Simulation summary

Task: estimate the DFT (r2SCAN) result for Si at the (11-23)[1-100] symmetric tilt grain boundary in hcp Ru (1.21 solute atoms per nm²) (remark: this method missed its lab check).
Answer: ΔE_seg of the lowest-energy segregation site vs. the most stable bulk Ru site (negative = favourable) -1.02 eV